Pb2STe (P3m1), (11-20) surface, 8.6 Å film by HSE06@PBE -> ionization potential (IP) 4.73 eV
monoclinic NaOH(010) slab, 10.1-Å-thick slab by r²SCAN -> ionization potential (IP) 4.42 eV
griceite (LiF), (001) face, 16.0-Å-thick slab by PBE+D3(BJ) -> ionization potential (IP) 7.62 eV; vs lab value: LiF (Fm-3m): ionisation energy = 12 eV (approximate value, top of F 2p valence band)
MgO (Fm-3m), (001) surface, 4.2 Å film by GGA-PBEsol -> ionization potential (IP) 5.32 eV; vs lab value: MgO (Fm-3m): ionisation energy = 9.1 eV (UPS)
TiO2(11-20) slab (P6_222), 6.7-Å-thick slab by GGA-PBEsol -> ionization potential (IP) 6.88 eV; vs lab value: TiO2 (anatase, I41/amd): ionisation energy = 7.3 eV (valence band maximum relative to vacuum)
Ge3Si3P4As2 (Cm), two-dimensional (2D) nanosheet, 2-layer by r2SCAN+D3(BJ) (remark: doubtful) -> ionization potential (IP) 5.17 eV
Ga4AsSb3(010) slab (Cm), 6.4-Å-thick slab by GGA-PBEsol -> ionization potential (IP) 4.66 eV
Bi2Sb2Se3Te3(010) slab (Cm), 4.2-Å-thick slab by GGA-PBE -> ionization potential (IP) 5.10 eV
BiZnCaF(100) slab (P4/nmm), 4.2-Å-thick slab by r²SCAN -> ionization potential (IP) 3.15 eV
GeSe2(010) slab (Fdd2), 15.5-Å-thick slab by LDA -> ionization potential (IP) 5.92 eV
SnO (Pmn2_1), two-dimensional (2D) nanosheet, 4-layer by r2SCAN+D3(BJ) -> ionization potential (IP) 5.18 eV; vs lab value: SnO (P4/nmm): ionisation energy = 4.65 eV (film, p-type, measured in air, photoelectron spectroscopy in air)
GaInN2(010) slab (Cm), 5.0-Å-thick slab by HSE06@PBE -> ionization potential (IP) 6.16 eV
wurtzite BeTe(11-20) slab (P6_3mc), 8.0-Å-thick slab by GGA-PBEsol -> ionization potential (IP) 5.58 eV
HgZnSe2 (P3m1), (11-20) surface, 8.3 Å film by GGA-PBEsol -> ionization potential (IP) 5.64 eV
Y2GeI2 (R-3m), sheet, 3 layers by PBE+D3(BJ) -> ionization potential (IP) 4.48 eV
BiSb3Se2Te4 (Pm), two-dimensional (2D) nanosheet, 2-layer by r2SCAN+D3(BJ) (remark: doubtful) -> ionization potential (IP) 4.59 eV
TiZrO4(010) slab (P2_1/m), 7.7-Å-thick slab by HSEsol -> ionization potential (IP) 8.50 eV
BiSbGa2Te6 (Pm), two-dimensional (2D) nanosheet, layer number N = 1 by r²SCAN (remark: doubtful) -> ionization potential (IP) 4.95 eV
Al3Ga2As5, (100) slab, ~8 Å thick ({110} of the parent cubic lattice), outermost As replaced by P by GGA-PBE -> ionization potential (IP) 5.39 eV
Ga2PAs(11-20) slab (P3m1), 7.8-Å-thick slab by HSE06@PBE -> ionization potential (IP) 5.70 eV
YN(001) slab (Fm-3m), 9.6-Å-thick slab by LDA -> ionization potential (IP) 3.44 eV
GaRbF4, (100) slab, film thickness ~7 Å, plane indexed on the ordered lattice, Br replacing the outermost F atoms by HSE06@PBE -> ionization potential (IP) 7.82 eV
Ga3In2As5(100) slab (Imm2), 6.3-Å-thick slab by GGA-PBE -> ionization potential (IP) 4.97 eV
PbMgO2 (P4mm), two-dimensional (2D) nanosheet, 2-layer by HSE06@PBE -> ionization potential (IP) 4.83 eV